Computed values

AuCuLa$_2$ (space group Amm2) | r2SCAN (remark: metallic, and in good metals electrons carry most of the heat) | electron thermal conductivity k$_e$ at 300 K (WF law) 20 W/(m K) | B/G 4.57 | v$_l$ 3.05 km s⁻¹ | v$_t$ 1.25 km s⁻¹ | average sound speed v$_{avg}$ 1.42 km s⁻¹ | Debye temperature θ$_D$ 142 K | κ$_L$,min 0.35 W/(m K)